Calculated properties

Within r2SCAN+rVV10, Cu$_2$NaSe$_2$ (C2/m) is found to have a density ρ of 4.92 g/cm3, a cohesive energy (E$_{coh}$) of 3.45 eV per atom and a DOS at E$_F$ of 0.33 per eV per atom.
CuNb$_{11}$Sn$_3$Ti (Pmm2) was studied in r2SCAN, where its density ρ equals 8.54 g/cm3, its decomposition energy (negative if stable) equals 56 meV/atom, its cohesive energy (E$_{coh}$) equals 5.68 eV per atom and its DOS at E$_F$ equals 1.13 per eV per atom.